Within DFT-r2SCAN, Mg14 Ti1 Zn1 in P-6m2, #187 is found to have an enthalpy of formation of 0.04 eV/atom.